{"compound": "AlGa₄PAs₄", "space_group": "Cm, #8", "method": "GFN1-xTB (tight binding)", "lowest zone-center optical phonon frequency (negative if imaginary) [cm^-1]": 56.31}